With r²SCAN, we obtain for the (010) face of Cu2ZnSiTeSe3 (Cm, monoclinic) a surface energy of 0.49 J/m².

With r²SCAN, we obtain for the (0001) face of Mo3NiGe3Si (R3, rhombohedral) (non-spin-polarized) a surface energy of 1.78 J/m².

With r²SCAN, we obtain for the (110) face of BaIrO2 (Cmcm, orthorhombic) a surface energy of 0.60 J/m².

Calculations on the (201) surface of Ca4(CN2)N2 (Pnma) with r2SCAN+rVV10 (remark: may be polar) yield a surface energy of 1.02 J/m².

With r²SCAN, we obtain for the (101) face of Na3VO4 (I-42m, tetragonal) a surface energy of 0.61 J/m².

With r²SCAN, we obtain for the (211) face of CuCo5Se8 (F-43m, cubic) a surface energy of 0.83 J/m².

Calculations on the (100) face of pseudobrookite MgTi2O5 with PBEsol yield a surface energy of 0.90 J/m².

With r²SCAN, we obtain for the (101) face of Ta4Rh9Pt7 (Pm, monoclinic) a surface energy of 2.36 J/m².

Calculations on the (001) surface of CrICl (Pmmn) with r2SCAN+rVV10 yield a surface energy of 0.11 J/m².

With r²SCAN, we obtain for the (01-12) face of rhombohedral NaNbO3 (R3c, rhombohedral) a surface energy of 0.88 J/m².

Calculations on the (111) face of CaTaO3 (Pnma, orthorhombic) with r²SCAN yield a surface energy of 1.13 J/m².

With r2SCAN+rVV10, we obtain for the (110) face of ScZrRh2SbTe (P-4m2, tetragonal) a surface energy of 1.71 J/m².

With r²SCAN, we obtain for the (100) face of NiRuSi2 (P21, monoclinic) (non-spin-polarized) a surface energy of 1.60 J/m².

With r2SCAN+U+rVV10, we obtain for the (101) face of La2CuO2(O2)2 (P-1, triclinic) (remark: may be polar) a surface energy of 1.41 J/m².

Calculations on the (213) face of Be2GeSiP4 (I-42m, tetragonal) with r2SCAN+rVV10 (remark: may be polar) yield a surface energy of 1.56 J/m².

Calculations on the (310) face of Mg2Co5SiB2 (P4/mbm, tetragonal) (non-spin-polarized) with r²SCAN yield a surface energy of 2.65 J/m².

With r²SCAN, we obtain for the (511) face of Ba6ZrO8 (Fm-3m, cubic) a surface energy of 0.64 J/m².

Calculations on the (010) face of Cu3SeI2 (Imm2, orthorhombic) with r²SCAN yield a surface energy of 0.15 J/m².

With r²SCAN, we obtain for the (11-20) face of LiRhAl2 (R-3m, rhombohedral) a surface energy of 1.29 J/m².

Calculations on the (102) face of NaMg2GaTe4 (I-42m, tetragonal) with r2SCAN+rVV10 (remark: perhaps lowered by a distortion) yield a surface energy of 0.41 J/m².

Calculations on the (11-2) face of Sr2Ni2GeP (P21, monoclinic) (non-spin-polarized) with r²SCAN yield a surface energy of 1.05 J/m².

With r2SCAN+rVV10, we obtain for the (001) face of Ti5Re3Cd2 (P4mm, tetragonal) a surface energy of 1.05 J/m².

Calculations on the (11-1) surface of TlAg47S24 (P2/m) with r²SCAN (remark: perhaps lowered by a distortion) yield a surface energy of 0.37 J/m².

With r²SCAN, we obtain for the (101) face of K3PtO4 (Pnnm, orthorhombic) (remark: perhaps lowered by a distortion) a surface energy of 0.26 J/m².